{"compound": "MgHg₂Pb₂Te₅", "space_group": "Imm2", "method": "GGA-PBEsol", "hole eff. mass (directional harmonic avg.) [m₀]": 0.546}
{"compound": "Hf₄SnS₉Se", "space_group": "P3m1", "method": "r2SCAN+D3(BJ)", "hole eff. mass (directional harmonic avg.) [m₀]": 0.332}